Calculated properties

In4BNAs4 [R3m], on the lattice of In4BNP4 by DFT (PBEsol) → calculated energy band gap 0.00 eV
Sr2PdAg intermetallic [P4/mmm, no. 123] by SCAN → ΔE_f -0.43 eV/atom
ordered VTa0.5Nb0.5O4 [Pnc2, no. 30], at 12 gigapascals by DFT (PBEsol) → lattice parameter along the a axis 4.759 Å, cell length b 4.502 Å, c lattice constant 11.33 Å, D_calc 6.889 g/cm^3, mean nearest-neighbour (NN) spacing 1.935 Å, mean V-site bond distance (CN = 6) 1.943 Å
Sn4SiCGe4 [P1, no. 1], at 4 gigapascals by DFT (PBEsol) → calculated E_g (direct) 0.178 eV
ordered Ge0.25Sn0.75S1.75Te0.25 [P3m1, no. 156], constrained to the HfSn3S7Te lattice by r2SCAN+rVV10 → DOS near E_F (about ±0.4 eV) 0.156 states/eV per atom
BaIr2Tl5 intermetallic [Immm, no. 71] by BEEF-vdW → DOS near E_F (about ±0.2 eV) 0.503 states/eV per atom
ordered PbHgSe0.5Te1.5 [Cm, no. 8] by MACE-MPA-0 (machine-learned potential) → volume per atom 35.6 Å³ per atom
SrYLuF8 [C2/m] by HSE06 hybrid DFT (remark: doubtful: the cells may differ in a second way, such as a distortion that only some of them made, so their differences needn't come from the stated change) → calculated energy band gap 9.43 eV
LiMnPO5 [P-1] by r2SCAN meta-GGA → volume per atom 9.9 Å³ per atom
SrSiOSe2 [P212121] by r2SCAN meta-GGA → harmonic mean of the directional hole effective masses 0.940 m_0
Sr2Sc2O5 (strontium scandium oxide) [P4/mmm, no. 123] by DFT-LDA → harmonic mean of the directional hole effective masses 1.162 m_0
InGaAl4Se6 [Cm], +1.12% shear strain between [010] and [001] by HSE06+D3 → calculated energy band gap 2.40 eV